{"compound": "Ti2Ni4ZnAl", "space_group": "P-3m1", "method": "HISS", "theoretical E_gap [eV]": 0.00}
{"compound": "WMoSSe3", "space_group": "Pm", "system": "+0.8% uniaxial strain along [010]", "method": "PBE0@PBE", "theoretical E_gap [eV]": 1.99}
{"compound": "NbSe", "space_group": "P-6m2", "system": "on the lattice of NbS", "method": "HSE06", "theoretical E_gap [eV]": 0.00}
{"compound": "SrO2", "space_group": "I4/mmm", "method": "MVS", "theoretical E_gap [eV]": 3.43}
{"compound": "Nb2WSi3C6", "space_group": "P3m1", "system": "applied [11-20]–[0001] shear of +2.25%", "method": "r2SCAN", "theoretical E_gap [eV]": 0.00}
{"compound": "CuMoSe4", "space_group": "P-1", "system": "P-1-ordered, unlike-pair fraction 0%", "method": "optPBE-vdW", "theoretical E_gap [eV]": 0.00}
{"compound": "Cs2HfF4I2", "space_group": "I4/mmm", "method": "HSE06", "theoretical E_gap [eV]": 5.63}
{"compound": "LaAsSb", "space_group": "P4/nmm", "method": "PBEsol+SOC", "theoretical E_gap [eV]": 0.00}